Computed values

formula	space group	system	method	N(E) within ~0.2 eV of EF [states/eV per atom]	spin polarization around the Fermi energy [%]	maximum local spin moment [Bohr magnetons]
HfTi₂BaO₆	R32	P = 3 GPa	PBE	0.391	41.96	0.579